When a N_P center (site 3 of 3) in orthorhombic Ga3BP3Sb in Pmm2, orthorhombic (substituted fraction x = 1/12) is calculated with PET-OMat-S (machine-learned potential), the substitution energy is 0.55 eV.

We ran MACE-MPA-0 (machine-learned potential) on a Ge_Al center in tetragonal BAlN2 in P-4m2, tetragonal (-1% biaxial strain in the (001) plane (indexed on the ordered cell), 1 in 8) and found that its substitution energy is 3.00 eV.

When a F_O center (next to 2 Zr) in tetragonal ordered Hf0.5Zr0.5O2 in P-4m2, tetragonal (substituted fraction x = 1/16) is calculated with LAK (remark: doubtful: it includes the strain energy of another functional's geometry), the substitution energy is 1.91 eV.

We ran BLYP on Cu substituting for Mg (site 1 of 2) in Mg2SnSiN4 in I-4 (1 in 8) (remark: doubtful: it includes the strain energy of another functional's geometry) and found that its substitution energy is 3.63 eV.